- NbMoS3Se, freestanding sheet, -1.5% uniaxial strain along a shortest lattice vector: DFT-PBE transverse strain in the plane 0.383 %
- WMoSe4, sheet, +1.5% uniaxial strain in its plane, at right angles to a shortest lattice vector: DFT-PBE transverse strain in the plane -0.293 %
- VSnSe4, sheet, -2% uniaxial strain along a shortest lattice vector: DFT-PBEsol transverse strain in the plane 0.673 %
- Ni2PClBr2, freestanding sheet, +3% uniaxial strain in its plane, at right angles to a shortest lattice vector: DFT-PBEsol transverse strain in the plane -0.053 %
- ordered W0.5Mo0.5S2, freestanding sheet, -1.5% uniaxial strain in its plane, at right angles to a shortest lattice vector: DFT-PBE transverse strain in the plane 0.357 %
- HfZrSe2Te2, sheet, +2% uniaxial strain along a shortest lattice vector: DFT-PBE transverse strain in the plane -0.426 %
- HfZrSn2Se8, sheet, -1.2% uniaxial strain along a shortest lattice vector: DFT-PBEsol transverse strain in the plane 0.426 %
- HfTaSe4, freestanding sheet, +2% uniaxial strain in its plane, at right angles to a shortest lattice vector: DFT-PBE transverse strain in the plane -0.341 %
- ordered Hf0.5Zr0.5Se2, freestanding sheet, +1.2% uniaxial strain in its plane, at right angles to a shortest lattice vector: DFT-PBEsol transverse strain in the plane -0.220 %
- Bi5SbSeTe8, freestanding sheet, +0.75% uniaxial strain along a shortest lattice vector: DFT-PBEsol transverse strain in the plane -0.192 %
- GeAsSe, freestanding sheet, -1% uniaxial strain in its plane, at right angles to a shortest lattice vector: DFT-PBE transverse strain in the plane 0.579 %
- ordered Sb2Se1.5Te1.5, freestanding sheet, +1.5% uniaxial strain along a shortest lattice vector: DFT-PBE transverse strain in the plane -0.375 %
- WMoSeS2Te, freestanding sheet, +0.8% uniaxial strain along a shortest lattice vector: DFT-PBEsol transverse strain in the plane -0.154 %
- Bi3SbTe6, freestanding sheet, +2.4% uniaxial strain along a shortest lattice vector: DFT-PBE transverse strain in the plane -0.616 %
- WMoSe3Te, freestanding sheet, -0.75% uniaxial strain in its plane, at right angles to a shortest lattice vector: DFT-PBE transverse strain in the plane 0.151 %
- As2Se3, sheet, -1.2% uniaxial strain along a shortest lattice vector: DFT (LDA) transverse strain in the plane 0.630 %